compound & space group & functional & result \\
\hline
Co1 Mg2 Nb2 O8 & C2/c & r2SCAN+U & lowest Γ-point optical vibrational wavenumber 105 cm^-1 \\
Li2 Mn1 O4 Sn1 & Pc & r²SCAN & lowest Γ-point optical vibrational wavenumber 88 cm^-1 \\
low-temperature GeS$_2$ & Fdd2 & r2SCAN+rVV10 & lowest Γ-point optical vibrational wavenumber 37 cm^-1; maximum zone-center phonon frequency with LO-TO splitting 442 cm^-1; average frequency of the IR-active modes 186 cm^-1 \\
Cr1 Ge1 O5 Y1 & Pbam & r2SCAN+U & lowest Γ-point optical vibrational wavenumber 108 cm^-1 \\
Ag3 Ta1 Te4 & P-43m & r2SCAN+rVV10 & lowest Γ-point optical vibrational wavenumber 34 cm^-1; maximum zone-center phonon frequency with LO-TO splitting 201 cm^-1; inverse effective dielectric constant (1/ε$_∞$ − 1/ε_0) 0.0102 \\
Gd3 O6 Y1 & R-3 & r²SCAN & lowest Γ-point optical vibrational wavenumber 77 cm^-1 \\
Gd1 I6 K3 & C2 & r2SCAN+rVV10 & lowest Γ-point optical vibrational wavenumber 20 cm^-1 \\
Cr1 H1 O4 Ti1 & Pmc2$_1$ & r2SCAN+U & lowest Γ-point optical vibrational wavenumber 70 cm^-1 \\
Cr1 In1 O6 Te1 & P-31c & r²SCAN & lowest Γ-point optical vibrational wavenumber 111 cm^-1 \\
alpha-MnMoO$_4$ & - & r2SCAN+U+rVV10 & lowest Γ-point optical vibrational wavenumber -23 cm^-1 \\
Li2 Ni1 O8 W2 & P-1 & r2SCAN+U & lowest Γ-point optical vibrational wavenumber 113 cm^-1 \\
rhombohedral BiFeO$_3$ & - & r2SCAN+U & lowest Γ-point optical vibrational wavenumber 80 cm^-1 \\
Ca3 Ge2 P4 & P2$_1$/c & r2SCAN+rVV10 & lowest Γ-point optical vibrational wavenumber 56 cm^-1; maximum zone-center phonon frequency with LO-TO splitting 399 cm^-1; largest eigenvalue of the static dielectric tensor 16.3 \\
Mg3 Mn1 Te4 & P-4m2 & r²SCAN & lowest Γ-point optical vibrational wavenumber 44 cm^-1 \\
distorted infinite-layer CaFeO$_2$ & - & r²SCAN & lowest Γ-point optical vibrational wavenumber 93 cm^-1 \\
Mn1 O4 Pd1 & P2$_1$/c & r²SCAN & lowest Γ-point optical vibrational wavenumber 177 cm^-1 \\
chalcopyrite GaAlAs$_2$ & - & r2SCAN+rVV10 & lowest Γ-point optical vibrational wavenumber 89 cm^-1; maximum zone-center phonon frequency with LO-TO splitting 381 cm^-1 \\
Li4Ni3Mn(PO4)4 & Pm & r2SCAN+U & lowest Γ-point optical vibrational wavenumber 109 cm^-1 \\
Ge2TeS2 & Cc & r2SCAN+rVV10 & lowest Γ-point optical vibrational wavenumber 40 cm^-1; maximum zone-center phonon frequency with LO-TO splitting 417 cm^-1; average frequency of the IR-active modes 143 cm^-1 \\
Mg1 Ni1 O7 P2 & C2 & r2SCAN+U & lowest Γ-point optical vibrational wavenumber 96 cm^-1 \\
Li8 O6 Ta1 & P-1 & r²SCAN & lowest Γ-point optical vibrational wavenumber 185 cm^-1 \\
InAlSb2 & P-4m2 & r2SCAN+rVV10 & lowest Γ-point optical vibrational wavenumber 52 cm^-1; maximum zone-center phonon frequency with LO-TO splitting 322 cm^-1; largest eigenvalue of the static dielectric tensor 13.8 \\
Ag3TaSe4 & P-43m & r2SCAN+rVV10 & lowest Γ-point optical vibrational wavenumber 33 cm^-1; maximum zone-center phonon frequency with LO-TO splitting 255 cm^-1; inverse effective dielectric constant (1/ε$_∞$ − 1/ε_0) 0.0124 \\
Na1 O12 P4 Y1 & C2/c & r2SCAN+rVV10 & lowest Γ-point optical vibrational wavenumber -74 cm^-1; maximum zone-center phonon frequency with LO-TO splitting 1357 cm^-1 \\